Within DFT-r2SCAN, substitutional gold on an tantalum site in a-Ru50Ta50 (mean over sites) (remark: a learned potential made the glass) is found to have an atoms-in-molecules (AIM) charge on Au of -0.88 e, an Au Bader volume of 19.4 Å³, an Au magmom of 0.0 μB and a NN distance around Au of 2.68 angstrom.